Calculated properties

1. ZnO grown in a hydrogen ambient (10^−2 bar, 900 °C, anion share 1) with Li at a doping level of 10^15 cm⁻³: r²SCAN (remark: hydrogen from H2 or its compound with the anion, whichever gives it the lower chemical potential) Fermi level at 300 K 0.291 eV, acceptor level 0.234 eV, log10 of the solubility per cm³ 20.76, supersaturation -1.93 eV
2. cubic GaN doped with magnesium to a concentration of 10^16.5 cm⁻³ and annealed at 800 °C after growth at 1400 °C, anion share 1 and a hydrogen pressure of 10^−1 bar: r²SCAN (remark: hydrogen from H2 or its compound with the anion, whichever gives it the lower chemical potential) Fermi level at 300 K 0.211 eV
3. GeO2, doped with 10^18 cm⁻³ Ga, grown at 1100 °C with anion share 1: r²SCAN Fermi level at 300 K 0.118 eV, log10 of the solubility per cm³ 20.53